Computed values

Crystal & Case & experimental value & Functional & κ$_{ph}$ at room temperature along the most thermally conductive direction, from the BTE at the HSE06 level [W m-1 K-1] & Directionally averaged lattice thermal conductivity κ$_L$ of the isotopically pure crystal at room temperature from the HSE06 phonon BTE [W m-1 K-1] & 4ph share of the total scattering rate of heat-carrying phonons at room temperature (HSE06 phonon BTE) [%] & Λ at κ$_{cum}$/κ$_L$ = 0.5 (HSE06 phonon BTE, 300 K) [nm] & a-axis lattice thermal conductivity at room temperature (BTE, HSE06) [W m-1 K-1] & κ$_L$ along b at room temperature (BTE, HSE06) [W m-1 K-1] \\
\hline
hexagonal zinc sulphide & temperature: 300 & ZnS (wurtzite, P63mc): thermal conductivity = 27 W/(m K) (in the basal plane) & HSE06 hybrid DFT & 36.97 & 39.63 & 19.7 & 390.5 & 35.87 & 35.87 \\